Computed values

Li2CdSiSe4 [I-42m, #121] was studied in PBEsol, where its heat of formation equals -0.8 eV per atom. Ba2AuAs [R-3m, #166] was studied in DD-RSH-CAM, where its calculated band-gap energy equals 1.1 eV. HfPtSe3Te [P3m1, #156] was studied in r²SCAN+D3(BJ), where its lowest Γ-point phonon frequency excluding acoustic modes (imaginary reported as negative) equals 21.45 cm⁻¹. Within CHGNet 0.3.0 (machine-learned potential), Fe5NiGa2 [I4/mmm] (-3% biaxial strain in the (100) plane) (remark: without LO-TO splitting) is found to have a maximum zone-center phonon frequency (no LO-TO splitting) of 242 cm⁻¹. Within HSE06, CdSnSe2 [P4/mmm, #123] is found to have a lowest Γ-point phonon frequency excluding acoustic modes (imaginary reported as negative) of 22.29 cm⁻¹. Within r2SCAN, MnSiAl [P4_2/mmc, #131] (remark: doubtful) is found to have a heat of formation of -0.2 eV per atom. Within MACE-MPA-0 (machine-learned potential), InAlO3 [P21/m] is found to have a heat of formation of -2.4 eV per atom. Within mBEEF, Nb3Cu [Pm-3n] is found to have a near-Fermi-level density of states (DOS, window half-width ≈ 0.2 eV) of 1.299 states/eV per atom.